Simulation summary

IrO₂F₂⁻(g) → IrO₂F⁻(g) + F(g); ωB97M-V//ωB97X-D3(BJ) (remark: not checked against measurements; unsure, as CCSD(T) disagrees); 0 K dissociation energy: 3.75 eV
the gas-phase dissociation BH3(NCMe)⁺ → BH2(NCMe) + H⁺, NCMe: acetonitrile; ωB97M-V//ωB97X-D3(BJ) (remark: not checked against measurements); 0 K dissociation energy: 7.88 eV
gas-phase dissociation GaMe2(NH3)⁻ (in loosely held pieces) → GaMe2⁻ + NH3; ωB97M-V//ωB97X-D3(BJ) (remark: not checked against measurements); 0 K dissociation energy: 0.22 eV
the gas-phase dissociation FeCl(CO)2⁺ → Fe(CO)2⁺ + Cl; ωB97M-V//ωB97X-D3(BJ) (remark: not checked against measurements); 0 K dissociation energy: 2.86 eV
the gas-phase dissociation WCl2Br2⁺ → WClBr2 + Cl⁺; ωB97M-V//ωB97X-D3(BJ) (remark: not checked against measurements); 0 K dissociation energy: 8.71 eV
gas-phase dissociation SiH2MeCl⁺ → SiHMeCl + H⁺; ωB97M-V//ωB97X-D3(BJ) (remark: not checked against measurements); 0 K dissociation energy: 6.95 eV
reaction InF₂(OH)⁺(g) → InF₂(g) + OH⁺(g); ωB97M-V//ωB97X-D3(BJ) (remark: not checked against measurements); 0 K dissociation energy: 5.22 eV
gas-phase dissociation RuH2(CO)3⁺ (rearranged) → RuH2(CO)2 + CO⁺; ωB97M-V//ωB97X-D3(BJ) (remark: not checked against measurements); 0 K dissociation energy: 8.03 eV
gas-phase dissociation Zr(OMe)3(SMe)⁺ → Zr(OMe)2(SMe) + OCH3⁺ (rearranged); ωB97M-V//ωB97X-D3(BJ) (remark: not checked against measurements); 0 K dissociation energy: 4.15 eV
dissociation of gaseous GeF(NH₂)₂⁻ into GeF(NH₂) and NH₂⁻; ωB97M-V//ωB97X-D3(BJ) (remark: not checked against measurements); 0 K dissociation energy: 2.82 eV
the gas-phase dissociation PtBr(CO)2⁺ → PtBr(CO) + CO⁺; ωB97M-V//ωB97X-D3(BJ) (remark: not checked against measurements); 0 K dissociation energy: 6.70 eV
reaction Pd(PF₃)₂⁺(g) → Pd(PF₃)⁺(g) + PF₃(g); ωB97M-V//ωB97X-D3(BJ) (remark: not checked against measurements); 0 K dissociation energy: 1.22 eV
the gas-phase dissociation WOI⁻ → WI⁻ + O; ωB97M-V//ωB97X-D3(BJ) (remark: not checked against measurements; a ground state's spin is unsure); 0 K dissociation energy: 7.58 eV
gas-phase dissociation InMe(OSiMe3)⁻ → InMe⁻ + OSiMe3; ωB97M-V//ωB97X-D3(BJ) (remark: not checked against measurements); 0 K dissociation energy: 4.49 eV
bond cleavage in isolated TiF₃(NH₂)⁻ giving TiF₃⁻ + NH₂; ωB97M-V//ωB97X-D3(BJ) (remark: not checked against measurements); 0 K dissociation energy: 3.64 eV
reaction SnCl₂(CO)⁺(g) → SnCl(CO)(g) + Cl⁺(g); ωB97M-V//ωB97X-D3(BJ) (remark: not checked against measurements); 0 K dissociation energy: 7.47 eV
dissociation of gaseous IrCl₂(OH)⁻ into IrCl₂ and OH⁻; ωB97M-V//ωB97X-D3(BJ) (remark: not checked against measurements); 0 K dissociation energy: 3.83 eV
gas-phase dissociation GaH(OMe)2⁻ → GaH(OMe)⁻ + OCH3; ωB97M-V//ωB97X-D3(BJ) (remark: not checked against measurements); 0 K dissociation energy: 2.61 eV
the gas-phase dissociation ZnCl2(NCMe)⁺ → ZnCl2⁺ + MeCN, NCMe: acetonitrile; ωB97M-V//ωB97X-D3(BJ) (remark: not checked against measurements); 0 K dissociation energy: 2.76 eV
Ge(SiCl₃)Cl₃⁻(g) → Ge(SiCl₃)Cl₂⁻(g) + Cl(g); ωB97M-V//ωB97X-D3(BJ) (remark: not checked against measurements); 0 K dissociation energy: 1.95 eV
gas-phase dissociation TeMeCl⁺ → TeMe + Cl⁺; ωB97M-V//ωB97X-D3(BJ) (remark: not checked against measurements); 0 K dissociation energy: 7.27 eV
reaction CF₃OCHF₂⁺(g) → CHF₂OCF₂(g) + F⁺(g), parent molecule: difluoromethyl trifluoromethyl ether; ωB97M-V//ωB97X-D3(BJ) (remark: not checked against measurements; the ion is at best metastable); 0 K dissociation energy: 10.34 eV
gas-phase dissociation PHEt⁺ (rearranged) → PEt⁺ + H; ωB97M-V//ωB97X-D3(BJ) (remark: not checked against measurements); 0 K dissociation energy: 3.41 eV
reaction SbH₂(NCO)⁺(g) → SbH₂(g) + NCO⁺(g); ωB97M-V//ωB97X-D3(BJ) (remark: not checked against measurements); 0 K dissociation energy: 5.38 eV